Computed values

When a neutral O vacancy (site 1 of 4) in trigonal ordered Mg2Ge0.5Si0.5O4 [P3m1] (28-atom simulation cell, with respect to the elemental phases) is calculated with MACE-MPA-0 (machine-learned potential), the formation energy is 4.5 eV.
We ran DFT-LDA on a neutral N vacancy (site 3 of 6) in monoclinic gallium aluminum nitride (GaAl5N6) [Cm] (36-atom simulation cell, with respect to the elemental phases) (remark: doubtful: it includes the strain energy of another functional's geometry) and found that its formation energy is 6.6 eV.
We ran GGA-PBE on neutral Si on the Ge site (site 2 of 3) in monoclinic ordered Si1.5Ge1.5N4 [Pm] (28-atom simulation cell, with respect to the elemental phases) and found that its formation energy is -2.5 eV.
When a neutral Zn vacancy in BaMg2Zn2Si3 [P-4m2] (32-atom cell, from the pure elements) is calculated with r2SCAN meta-GGA (remark: doubtful: it includes the strain energy of another functional's geometry), the formation energy is 1.2 eV.
We ran vdW-DF-cx on a neutral Zr vacancy in orthorhombic ZrAs2 (zirconium diarsenide) [Pnma] (24-atom simulation cell, Zr-rich chemical potentials) (remark: doubtful: it includes the strain energy of another functional's geometry) and found that its formation energy is 4.2 eV.
We ran r2SCAN+rVV10 on a neutral Hf interstitial in HfTiO4 [Pmc21] (24-atom cell, from the pure elements) (remark: doubtful: it includes the strain energy of another functional's geometry) and found that its formation energy is 0.9 eV.
We ran optB88-vdW on a neutral W vacancy (next to 6 Se) in trigonal ordered W0.75Mo0.25SeTe [P3m1] (36-atom simulation cell, with respect to the elemental phases) (remark: doubtful: it includes the strain energy of another functional's geometry) and found that its formation energy is 4.1 eV.
When a neutral S-on-Sn antisite (site 1 of 2) in SnSSe [R3m] (24-atom cell, from the pure elements) is calculated with DFT-LDA, the formation energy is 2.0 eV.
When a neutral Cd vacancy in rhombohedral cadmium indium aluminum oxide (CdInAlO4) [R3m] (28-atom simulation cell, with respect to the elemental phases) is calculated with LAK (remark: doubtful: it includes the strain energy of another functional's geometry), the formation energy is 5.4 eV.
When a neutral Si-on-Pt antisite in orthorhombic PtSi [Pnma] (32-atom cell, Pt-rich) is calculated with DFT-LDA (remark: doubtful: it includes the strain energy of another functional's geometry), the formation energy is 4.3 eV.
We ran revPBE+D3(BJ) on a neutral Ga vacancy in 2H-gallium phosphide (36-atom simulation cell, Ga-rich chemical potentials) (remark: doubtful: it includes the strain energy of another functional's geometry) and found that its formation energy is 4.6 eV.
When neutral Se on the Mo site in hexagonal ordered W0.5Mo0.5Se2 [P-6m2] (biaxially strained by -1.2% in the (0001) plane, supercell of 24 atoms, pure-element chemical potentials) is calculated with PET-OMat-S+D3(BJ) (machine-learned potential), the formation energy is 4.8 eV.
We ran GGA-PBE on a neutral Ga vacancy (site 2 of 2) in orthorhombic ordered In0.25Ga0.75As [Amm2] (32-atom simulation cell, with respect to the elemental phases) and found that its formation energy is 3.2 eV.
When a neutral Ge vacancy (next to 4 Si) in orthorhombic ordered Sn0.125Si0.375Ge0.5 [Amm2] (biaxially strained by -2% in the (001) plane, supercell of 32 atoms, pure-element chemical potentials) is calculated with GGA-PBE, the formation energy is 3.2 eV.
When neutral H at an interstitial site in rhombohedral ordered Mg0.5Zn0.5Se [R-3m] (28-atom simulation cell, with respect to the elemental phases) is calculated with MACE-MPA-0+D3(BJ) (machine-learned potential), the formation energy is 1.0 eV.
When neutral Cu at an interstitial site in cubic lithium lutetium aluminum selenide (LiLu4AlSe8) [F-43m] (28-atom simulation cell, with respect to the elemental phases) is calculated with GGA-PBEsol, the formation energy is 0.8 eV.
We ran DFT-LDA on a neutral Ru vacancy in TiRu2Al [P4/mmm] (32-atom cell, from the pure elements) (remark: doubtful: it includes the strain energy of another functional's geometry) and found that its formation energy is 2.5 eV.
We ran rev-vdW-DF2 on a neutral Sb vacancy in SnSb2Te4 [R-3m] (28-atom cell, from the pure elements) and found that its formation energy is 1.3 eV.
We ran GGA-PBEsol on a neutral Ge vacancy (site 2 of 2) in monoclinic Ge2N4Si [P2_1/m] (28-atom simulation cell, with respect to the elemental phases) and found that its formation energy is 9.6 eV.
When a neutral S vacancy (site 2 of 2) in rhombohedral ordered In0.75Ga0.25Se0.5S0.5 [R3m] (32-atom simulation cell, with respect to the elemental phases) is calculated with PBE+D3(BJ), the formation energy is 2.5 eV.
When a neutral native Sb interstitial in monoclinic As5Ga7PSb [Cm] (42-atom simulation cell, with respect to the elemental phases) is calculated with DFT-LDA (remark: doubtful: it includes the strain energy of another functional's geometry), the formation energy is 3.2 eV.
When neutral P on the N site in cubic B4N3P [P-43m] (64-atom simulation cell, with respect to the elemental phases) is calculated with GGA-PBE, the formation energy is 2.4 eV.
We ran GGA-PBEsol on neutral Ga on the P site in tetragonal Ga3P2Sb [I-4m2] (30-atom simulation cell, with respect to the elemental phases) and found that its formation energy is 1.8 eV.
When a neutral Al vacancy in trigonal AlAsB2Sb2 [P3m1] (24-atom simulation cell, with respect to the elemental phases) is calculated with GGA-PBEsol (remark: doubtful), the formation energy is 1.7 eV.